First-principles data

wurtzite-structure GaN with 8.33% of its cation sites occupied by La, (0001) film at -1% biaxial strain, one quasi-random Ga44La4N48 cell by DFT-LDA (remark: not checked against measurements) => open-circuit longitudinal sound velocity along the c axis 7.47 km s⁻¹
gas-phase reaction [ZnMe(OiPr)]2 → 2 ZnMe(OiPr) by a collision-limit estimate on PBE0-D3(BJ) (remark: not checked against measurements) => log10(k∞,max/s⁻¹) at 200 °C 2.8, log10(k∞,max/s⁻¹) at 300 °C 5.7, log10(k∞,max/s⁻¹) at 400 °C 7.8
gas-phase dissociative ionization e⁻ + SiMe3(dmp) → SiMe3⁺ + dmp + 2 e⁻, dmp: 3-dimethylaminopropyl by ωB97M-V//ωB97X-D3(BJ) (remark: not checked against measurements) => 0 K thermochemical limit for the reaction 9.95 eV
gaseous LaBr2, name: lanthanum dibromide by CCSD(T)//ωB97X-D3(BJ) (remark: not checked against measurements; spin-contaminated) => vertical electron affinity 1.40 eV
m-HfO2, Br dopant on an O site (Br_O), on the 4e site with 3 Hf + 1 O neighbours at a mean 2.19 Å, with the pure elements as reservoirs by rev-vdW-DF2 with HSE06 band edges (remark: not converged with the cell's size; not checked against measurements) => E_form (EF at midgap) 5.78 eV, most stable charge state with the Fermi level at midgap 1 e
bare a-InGaZnO4, surface O atom (bonded to H, Zn, In and Ga; donating an H bond to O; 1.9 Å below the adsorbate-free surface's top heavy atom) beside reacted H2O (split into OH (on Ga and In) and H (on O)), coverage 0.86 per nm² by r2SCAN+rVV10 (remark: one small patch, and a learned potential made the glass; other products may be lower) => d_O-H 0.98 angstrom, d_O-Zn 2.04 angstrom, d_O-In 2.24 angstrom, d_O-Ga 2.26 angstrom, r(H···O) as hydrogen-bond donor 2.12 angstrom
In_4 cluster on monolayer MoS2, unreacted with the surface by HSE06+D3(BJ)//r2SCAN+rVV10 (remark: the same calculation in r2SCAN+rVV10 missed its lab check; a larger cell may hold a lower, longer shape; the program warned about an electronic state) => energy of the heaped or upright form less the flat-lying form 0.79 eV
elementary step Nb(CH2)(CH3)2Cl2* + * → Nb(CH3)2Cl2* + CH2* on Si-terminated NbSi2(10-12) by harmonic transition-state theory on r2SCAN+rVV10//rev-vdW-DF2 (remark: the same calculation in rev-vdW-DF2 missed its lab check on barriers; a bond is so stretched that an adsorbate may be little more than its pieces; the barrier may be far too high, as the path may not begin at the reactant's lowest pose) => log10 of the forward rate constant in s⁻¹ at 200 °C -1.9, log10 of the forward rate constant in s⁻¹ at 300 °C 0.7, log10 of the forward rate constant in s⁻¹ at 400 °C 2.5
Al(CH3)3F adsorbed on Al/Ir-terminated IrAl(110) by r2SCAN+rVV10//rev-vdW-DF2 (remark: the same calculation in rev-vdW-DF2 missed its lab check) => reaction energy to form it from solid aluminum and gaseous CH4, HF and H2 -1.53 eV
hP12-WB2 by rev-vdW-DF2 (remark: not checked against measurements) => ΔHf(298 K), harmonic approximation -0.343 eV/atom
isolated neutral Sc–I atom pair, lowest electronic state found, relative to the separate atoms by scalar-relativistic PBE0 (remark: not checked against measurements) => V(r = 1.2 Å) 84.66 eV, V(r = 1.3 Å) 58.14 eV, V(r = 1.4 Å) 40.17 eV, V(r = 1.5 Å) 27.40 eV, V(r = 1.6 Å) 17.97 eV, V(r = 1.8 Å) 6.443 eV
isolated neutral He–Zn atom pair, lowest electronic state found, relative to the separate atoms by scalar-relativistic Hartree-Fock (remark: not checked against measurements) => V(r = 0.25 Å) 789.3 eV, V(r = 0.3 Å) 509.2 eV, V(r = 0.35 Å) 343.9 eV, V(r = 0.4 Å) 242.1 eV, V(r = 0.45 Å) 176.9 eV, V(r = 0.5 Å) 133.1 eV
Si(100)-(2×1):H with one H per dimer atom, reaction Si-H* + SiH3Cl → Si-SiH3* + HCl, 1.18 nm² cell, gas at 10 Pa by transition-state theory on HSE06-D3(BJ)//r2SCAN+rVV10 (remark: r2SCAN+rVV10 missed its lab check on sticking probabilities; with estimated vibrations) => decadic logarithm of the rate coefficient in s⁻¹ for reaction out of the adsorbed state at 250 °C -4.4
bare W(110), ordered monolayer of the alcohol C18H38O (R-OH → RO* + ½ H2, R = octadecyl), 4.04 molecules per nm², 2 per cell by r2SCAN+rVV10 on rev-vdW-DF2 geometries (remark: not checked against measurements) => energy change per molecule on reaction of the gas with the uncoated surface (negative if energy is released) -3.13 eV, work function Φ of the uncoated substrate 5.02 eV
aqueous reaction in which NH3 breaks the Ge-Ge bond of the Ge model cluster Ge(GeH3)(OH)2-GeH3, 3 further explicit waters, etchant at 1 mol/L, direct path with no adduct by r2SCAN-D4/SMD//B3LYP-D4 (remark: this method missed its lab check; ωB97M-V's barriers for Ge and SiGe are far above those from measured etch rates) => Gibbs free energy barrier at 25 °C (largest rise from the reactants or any preceding minimum) 117.5 kJ/mol, base-10 logarithm of the per-bond Eyring rate in s⁻¹ at 25 °C and an etchant concentration of 1 mol L⁻¹ -7.8
interstitial H in amorphous Ga-Zn oxide (Ga:Zn = 5:1), 174-atom sample no. 2, Fermi level at the conduction band minimum, against ½H2 by HSE06 (relaxed in HSE06) (remark: a learned potential made the glass; the activation energy is too high, to judge by measurements) => sum of the lowest formation energy and the long-range migration barrier, charge +1 0.93 eV